Simulation summary

With r2SCAN+rVV10, we obtain for the reaction Si-CH3 + NH3 → Si-NH2 + CH4 of one molecule with one Si-CH3 bond in amorphous Si$_{36}$N$_{22}$C$_{28}$H$_{54}$ (SiCN:H, [H] = 39 at.%) (once the molecule has reacted with one 1.87 Å bond taken as typical, where the attacked silicon was bonded to 2 N and 2 C and the departing carbon to 3 H and 1 Si, making angles of 110°, 111° and 113° with the bond) (remark: the glass is a bond-switching model) a Bader charge on Si at the site of attack of 3.02 e and a net atomic charge of the molecule's N from Bader analysis of -1.61 e.
With r2SCAN+rVV10, we obtain for the reaction Si-O + CH3OH → Si-OCH3 + H-O of one molecule with one Si-O bond in amorphous SiO2 (at one 1.62 Å bond picked as typical, with the attacked Si bonded to 4 O, and the leaving O to 2 Si at an angle of 142° to the bond, before the molecule comes) (remark: a learned potential made the glass) a Bader charge on Si at the site of attack of 3.25 e and a net atomic charge of the leaving O from Bader analysis of -1.64 e.
With r2SCAN+rVV10, we obtain for the reaction Si-CH3 + HF → Si-F + CH4 of one molecule with one Si-CH3 bond in porous organosilicate glass (SiCOH) with two methyl groups to three Si (modelled as Si27C18O45H54) (at one 1.84 Å bond picked as typical, with the attacked Si bonded to 3 O and 1 C, and the leaving C to 3 H and 1 Si at angles of 110°, 111° and 112° to the bond, at the transition state) (remark: the glass is a bond-switching model) a Bader charge on Si at the site of attack of 3.20 e, a net atomic charge of the leaving C from Bader analysis of -0.68 e, a net atomic charge of the molecule's F from Bader analysis of -0.79 e and a partial charge (Bader) on the transferred H of 0.48 e.